- amorphous HfO$_{2}$ with 6.7 OH/nm², tetrakis(dimethylamido)hafnium adsorbed on a full inhibitor layer of 1,2-ethanedithiol (bound by ethanedithiol + OH* → C2H5S2* + H2O; 3.3 per nm²), slab cell with a surface area of 1.19 nm²: ωB97M-V//r²SCAN+rVV10 (remark: not checked against measurements; one patch of a glass that a learned potential made) ΔE$_{ads}$ for the molecularly adsorbed state (negative = stable) -1.01 eV
- bare TiN(100), Mo(CO)6 adsorbed on a full inhibitor layer of iodoethane (bound by EtI → C2H5* + I*; 1.7 per nm²), 1.78 nm² cell: r²SCAN+rVV10 (remark: not checked against measurements; its electronic state is in doubt) ΔE$_{ads}$ for the molecularly adsorbed state (negative = stable) -1.40 eV
- amorphous SiO2 with 4.1 OH per nm², trimethylgallium adsorbed on a full inhibitor layer of (dimethylamino)trimethylsilane (bound by SiMe3(NMe2) + H* → SiC3H9* + C2H7N; 2.8 per nm²), 1.45 nm² cell: r²SCAN+rVV10 (remark: not checked against measurements; one patch of a glass that a learned potential made; the slab has a lower form) ΔE$_{ads}$ for the molecularly adsorbed state (negative = stable) -0.52 eV